Calculated properties

crystal	symmetry	system	theory	remark	computed Eg [eV]
orthorhombic Sc3ZrN4	Cmmm	-	DFT-r2SCAN	-	0.00
Zn2V0.5P1.5O7	C2/m	chemically disordered alloy	DFT-HSE06	The cell didn't keep the structure that is given, since its atoms lie 0.31 Å (rms) from their sites, so its values are those of a distorted form	4.34
tetragonal Ba3V2O7	I4/mmm	-	r²SCAN+U	-	0.72
FeRhO3	R-3c	chemically disordered alloy	DFT-HSE06	-	2.24
Be0.25Mn0.75Se	F-43m	random alloy	DFT-HSE06	-	3.09
ZnSn(As1−xPx)2 (x = 0.75)	I-42d	chemically disordered alloy	DFT-HSE06	-	1.47
monoclinic Sr2La2Cr3MoO12	C2/m	-	r²SCAN+U	-	1.03
MoxCr1−xSi2 (x = 0.119)	P6222	chemically disordered alloy	DFT-HSE06	-	1.27
Ag2HfF6	P-62m	-	DFT-r2SCAN	-	3.02
GdTi0.25Mn0.75O3	Pnma	random alloy	DFT-HSE06	-	1.75
Zn0.25Mg0.75V2O4	I41/a	random alloy	DFT-HSE06	-	2.79
BeS1−xSex (x = 0.892)	F-43m	chemically disordered alloy	DFT-HSE06	-	3.51